Computed values

Compound & Symmetry & Case & Method & Remark & CBM depth below vacuum [eV] \\
\hline
VP$_{2}$O$_{7}$(10$\bar{1}$) & P2$_{1}$, No. 4 & terminated by O (out of 3 O) over O, P$_{2}$O, 2 O (out of 3 O) and O, from the bulk band edges & hybrid DFT (HSE06) & - & 8.46 \\
Sr2CrNbO6 & Fm-3m & (110) surface, ending in half a plane of O over Sr2CrNbO2, from the bulk band edges & r²SCAN+U & - & 3.59 \\
α-NaFeO2 & R-3m & (10-14) surface, ending in O over NaFe, from the bulk band edges & hybrid DFT (HSE06) & - & 2.62 \\
Ba$_{4}$Ir$_{3}$TaO$_{12}$(10$\bar{1}$4) & R$\bar{3}$m, No. 166 & terminated by half a plane of Ba$_{2}$O$_{2}$ over Ir, from the bulk band edges & DFT (r2SCAN) & - & 3.19 \\
NiTiO3 & R3c & (11-20) surface, ending in O over O and O, from the bulk band edges & r²SCAN+U & - & 4.12 \\
Ag$_{2}$AlAsSe$_{4}$(110) & I$\bar{4}$, No. 82 & terminated by Se over AgAs, from the bulk band edges & r²SCAN+rVV10 & - & 4.31 \\
C4H8Li2O8 & P-1 & (1-11) surface, ending in H (out of C2H3) over HO, HO, O, C2H2 (out of C2H3) and H, from the bulk band edges & r²SCAN+rVV10 & - & 1.50 \\
Ag2Pd(NO2)4 & P2_1/c & (001) surface, top layer O (out of AgN2O), then O, AgN2 (out of AgN2O) and 3 O, from the bulk band edges & DFT (r2SCAN) & - & 4.44 \\
Y$_{2}$MnCrO$_{6}$(010) & P2$_{1}$/c, No. 14 & terminated by 2 O over Y, pattern: 2 of 2 that end so, from the bulk band edges & hybrid DFT (HSE06) & - & 3.44 \\
Cs3SmP2S8 & P2_1/c & (101) surface, top layer Cs (out of CsS), then half a plane of S, S, S (out of CsS), CsS, 2 P (out of CsP2S), CsS (out of CsP2S), Sm, 2 S, Cs (out of CsS), 2 S, half a plane of S, S, S (out of CsS) and 2 S, from the bulk band edges & r²SCAN+rVV10 & 4f levels left out & 2.07 \\
Bi$_{6}$Cr$_{2}$O$_{15}$(010) & Ccc2, No. 37 & terminated by O over Bi, from the bulk band edges & DFT (r2SCAN) & - & 4.04 \\
KPO$_{2}$F$_{2}$ (potassium difluorophosphate) & Pnma, No. 62 & (210) surface, terminated by F over OF, from the bulk band edges & DFT (r2SCAN) & - & 1.46 \\
Ba$_{2}$Mn$_{2}$As$_{2}$O(20$\bar{1}$) & C2/m, No. 12 & terminated by As over Mn, from the bulk band edges & hybrid DFT (HSE06) & - & 3.09 \\
cubic rubidium nickel fluoride(210) & Pm$\bar{3}$m, No. 221 & terminated by 0.5 F (out of NiF$_{2}$) over RbF$_{0.5}$ (out of RbF) and NiF$_{2}$, from the bulk band edges & hybrid DFT (HSE06) & - & 1.45 \\
GaS$_{2}$(10$\bar{1}$) & P$\bar{1}$, No. 2 & terminated by S over Ga, from the bulk band edges & hybrid DFT (HSE06) & - & 4.30 \\
zircon-type calcium chromate(100) & - & terminated by O over CaCrO$_{2}$, from the bulk band edges & hybrid DFT (HSE06) & - & 4.92 \\
BaAgAsS$_{3}$(11$\bar{1}$) & C2/m, No. 12 & terminated by half a plane of S over As, from the bulk band edges & r²SCAN+rVV10 & - & 4.86 \\
BaGa$_{2}$O$_{3}$S(100) & Imm2, No. 44 & terminated by Ga$_{2}$S over 2 O, from the bulk band edges & DFT (r2SCAN) & - & 3.17 \\
hexagonal InGaO$_{3}$(10$\bar{1}$0) & P6$_{3}$/mmc, No. 194 & terminated by GaO$_{2}$ over In$_{2}$O$_{2}$, from the bulk band edges & DFT (r2SCAN) & - & 4.36 \\
dittmarite-type KNiPO$_{4}$·H$_{2}$O(110) & - & terminated by H (out of KH) over O, H, O, K (out of KH) and Ni, from the bulk band edges & hybrid DFT (HSE06) & - & 1.19 \\
SrAlO(BO3) & Pccn & (010) surface, ending in O over Sr, O and B, from the bulk band edges & DFT (r2SCAN) & - & 1.14 \\
beta-MoSi2 & P6222 & (10-11) surface, ending in 2 Si over Si, from the bulk band edges & DFT (r2SCAN) & - & 4.50 \\
Pr$_{6}$N$_{3}$S$_{4}$Br(101) & Pnma, No. 62 & terminated by S (out of PrNS) over Pr, Pr, S, N, Pr$_{2}$NS$_{2}$, S, Pr, PrN (out of PrNS) and Pr, from the bulk band edges & DFT (r2SCAN) & 4f levels left out & 3.48 \\
HgCd$_{2}$S$_{3}$(100) & Cmc2$_{1}$, No. 36 & terminated by HgS over CdS, from the bulk band edges & hybrid DFT (HSE06) & - & 4.31 \\
ordered Sn$_{0.5}$Ge$_{0.5}$O$_{2}$(110) & Cmmm, No. 65 & terminated by O over Ge, from the bulk band edges & DFT (r2SCAN) & - & 6.21 \\
K$_{2}$Na(NH$_{2}$)$_{3}$(100) & P4$_{2}$/m, No. 84 & terminated by half a plane of K over 2 H, from the bulk band edges & hybrid DFT (HSE06) & - & -0.02 \\
double perovskite Sr$_{2}$GdSbO$_{6}$(001) & - & terminated by 2 O over GdSb, from the bulk band edges & hybrid DFT (HSE06) & - & 0.84 \\
AlPSe$_{3}$S(1$\bar{1}$1) & P1, No. 1 & terminated by half a plane of Se over AlP, from the bulk band edges & r²SCAN+rVV10 & - & 5.42 \\
orthorhombic holmium orthoferrite(001) & - & terminated by O over 2 O and Ho, from the bulk band edges & hybrid DFT (HSE06) & 4f levels left out & 2.41 \\
K3SmAs2S8 & C2/c & (010) surface, top layer K2S2 (out of K3S2), then 2 As, from the bulk band edges & r²SCAN+rVV10 & 4f levels left out & 2.77 \\
FeSbO$_{2}$F$_{2}$(110) & C2/c, No. 15 & terminated by half a plane of F over half a plane of Fe, F, half a plane of F and SbO, from the bulk band edges & hybrid DFT (HSE06) & - & 5.20 \\
Cu2Al2TeS3 & C2 & (001) surface, ending in S over Al, from the bulk band edges & hybrid DFT (HSE06) & - & 3.97 \\